Computed values

When Cd at the Ag position (6-fold site) in AgTeO3 (#11) (substitution level 1/8) is calculated with r2SCAN, the energy of substitution is -0.82 eV.
We ran OFR2 on Hg at the Zn position in Sr2PtZn (#38) (substitution level 1/6) (remark: doubtful: it includes the strain energy of another functional's geometry) and found that its energy of substitution is -0.29 eV.
When Se at the O position (5-fold site) in Sr2NiPoO6 (#12) (substitution level 1/18) is calculated with PBEsol (remark: doubtful: it includes the strain energy of another functional's geometry), the energy of substitution is 2.99 eV.
When Si at the C position in Ta2GaC MAX phase (#194) (substitution level 1/8) is calculated with PBEsol, the energy of substitution is 3.93 eV.
When Ti at the Sc position (site 2 of 2) in Sc4GaN5 (#139) (substitution level 1/20) is calculated with r2SCAN, the energy of substitution is 0.46 eV.
We ran rev-vdW-DF2 on Au at the Ag position (site 1 of 4) in Ag5Al7 (#6) (substitution level 1/10) (remark: doubtful: it includes the strain energy of another functional's geometry) and found that its energy of substitution is -0.58 eV.
When Zr at the Nb position in SrNbIr2Al (#119) (substitution level 1/5) is calculated with LDA (remark: doubtful: it includes the strain energy of another functional's geometry), the energy of substitution is -0.73 eV.
We ran optB88-vdW on Ir substituting for Al in PdAl (P213) (1 in 16) (remark: doubtful: it includes the strain energy of another functional's geometry) and found that its energy of substitution is 2.40 eV.
When Al at the Sn position in SiSn (#53) (substitution level 1/16) is calculated with HSE06, the energy of substitution is -0.18 eV.
We ran r2SCAN+SOC on Cu substituting for Ag in SrAg2Al3 (P6/mmm) (1 in 12) (remark: doubtful: it includes the strain energy of another functional's geometry) and found that its energy of substitution is 0.04 eV.
When Au at the Ni position (site 1 of 3) in CoNi3CuAl5 (#99) (substitution level 1/12) is calculated with PBEsol, the energy of substitution is 0.92 eV.
When Sn at the Ga position in Sr4GaSi3 (#25) (substitution level 1/4) is calculated with r2SCAN+rVV10, the energy of substitution is -0.39 eV.
We ran MACE-MPA-0 (machine-learned potential) on As at the S position (site 1 of 2) in BaCu2SnS4 (#152) (substitution level 1/12) and found that its energy of substitution is 1.23 eV.
We ran PBEsol on Cl at the P position in V3P (#223) (substitution level 1/8) and found that its energy of substitution is 3.81 eV.
We ran HSE06 on Bi at the Mg position (11-fold site) in beta′-Mg9Si5 (substitution level 1/18) and found that its energy of substitution is 1.53 eV.
When La substituting for Y in tetragonal YC2 (I4/mmm) (1 in 8) is calculated with PET-OMat-S (machine-learned potential), the energy of substitution is 0.39 eV.
When As at the Si position (site 2 of 5) in Ge6Si5C (#6) (substitution level 1/10) is calculated with MS-PBEl (remark: doubtful: it includes the strain energy of another functional's geometry), the energy of substitution is 0.28 eV.
When Na substituting for Ti in half-Heusler TiPtGe (F-43m) (1 in 8) is calculated with r2SCAN, the energy of substitution is 3.32 eV.
When Cd at the Sc position in ScCuZrSe4 (#74) (substitution level 1/4) is calculated with PBEsol, the energy of substitution is 3.88 eV.
We ran vdW-DF3-opt1 on Au at the Cu position in delafossite YCuO2 (#166) (substitution level 1/7) and found that its energy of substitution is 0.62 eV.
We ran vdW-DF-cx on Al at the Si position in SiSTe (#2) (substitution level 1/12) (remark: doubtful: it includes the strain energy of another functional's geometry) and found that its energy of substitution is -0.54 eV.
When H at the O position (site 3 of 8) in SiO2 (#1) (substitution level 1/32) is calculated with PBEsol, the energy of substitution is 6.46 eV.
We ran r2SCAN-L on Sb at the Ge position (3-fold site) in Hf2Ge3SiN8 (#8) (substitution level 1/6) (remark: doubtful: it includes the strain energy of another functional's geometry) and found that its energy of substitution is 1.79 eV.
When Pd substituting for Ag (site 1 of 2) in Ag4Al5 (P-1) (1 in 16) is calculated with PET-MAD-S 1.6 (machine-learned potential), the energy of substitution is -1.38 eV.